In on As's site near the interface of HfO2 on In-terminated InAs(001), 5.0 Å into the InAs from interface 2, the lower cation-terminated (001) face of InAs against HfO2, at a site bonded to 4 In by hybrid DFT (HSE06) (remark: one site in one model; one charge is only metastable; this method missed its lab check) → vertical level above valence band of InAs (charge +2 to +1) 0.32 eV, relaxation energy after the vertical transition (charge +2 to +1) 0.39 eV, vertical level above valence band of InAs (charge +1 to +2) -0.36 eV, relaxation energy after the vertical transition (charge +1 to +2) 0.28 eV, mass-weighted displacement ΔQ between the charge states (+2/+1) 4.6 amu^½ Å